Computed values

formula; functional; remark; result
PdTe2(0001) deposited on SnF4(001); r2SCAN+rVV10; this method failed a lab check: work of separation; W_sep 0.257 J/m2
Fm-3m SrSe(100) on F-43m ZrCoBi(110), fit 2; r2SCAN+rVV10; -; "W_sep 0.785 J/m2; shortest distance across the interface 2.58 angstrom; interface dipole barrier -1.34 eV"